With DFT (LDA), we obtain for Ru$_{4}$FeGa$_{5}$ (101) [P4/mmm, tetragonal] (11.7 Å thick layer) (remark: doubtful: it includes the strain energy of another functional's geometry) an E$_{surf}$ of 2.7 J m⁻².
With DFT-r2SCAN, we obtain for Sr$_{2}$Fe$_{2}$OSe$_{2}$F$_{2}$ (100) [I4/mmm, tetragonal] (4.0 Å thick layer) an E$_{surf}$ of 0.7 J m⁻².
Calculations on Sn$_{2}$AsTe (11$\bar{2}$0) [R3m, rhombohedral] (8.2 Å thick layer) with DFT-r2SCAN yield an E$_{surf}$ of 0.3 J m⁻².
With SevenNet-l3i5 (machine-learned potential), we obtain for the (001) surface of RhPSe [P213] (11.6 Å film) an E$_{surf}$ of 0.7 J m⁻².
Calculations on the (110) surface of AuAg4 [I4/mmm] (8.1 Å film) with DFT-PBEsol yield an E$_{surf}$ of 1.2 J m⁻².
Calculations on Y$_{2}$Pt (001) [Pnma, orthorhombic] (13.1 Å thick layer) with PET-OMat-S (machine-learned potential) yield an E$_{surf}$ of 0.8 J m⁻².
With DFT-HSE06, we obtain for MoPt$_{4}$ (110) [I4/mmm, tetragonal] (7.7 Å thick layer) (remark: doubtful: it includes the strain energy of another functional's geometry) an E$_{surf}$ of 2.3 J m⁻².
With SevenNet-0 (machine-learned potential), we obtain for the (110) surface of Sc4RuPd3 [P4/mmm] (11.3 Å film) an E$_{surf}$ of 1.1 J m⁻².
With SevenNet-l3i5 (machine-learned potential), we obtain for VPd$_{7}$ (100) [I4/mmm, tetragonal] (9.7 Å thick layer) an E$_{surf}$ of 1.3 J m⁻².
Calculations on TiAl$_{6}$ (100) [C2/m, monoclinic] (9.5 Å thick layer) with TM (remark: doubtful: it includes the strain energy of another functional's geometry) yield an E$_{surf}$ of 1.3 J m⁻².
With DFT-r2SCAN, we obtain for Pt$_{5}$Ni (10$\bar{1}$0) [P$\bar{6}$2m, hexagonal] (16.3 Å thick layer) (remark: doubtful) an E$_{surf}$ of 1.9 J m⁻².
With DFT-HSE06, we obtain for Au$_{3}$Cu$_{7}$ (100) [C2/m, monoclinic] (6.6 Å thick layer) (remark: doubtful: it includes the strain energy of another functional's geometry) an E$_{surf}$ of 1.3 J m⁻².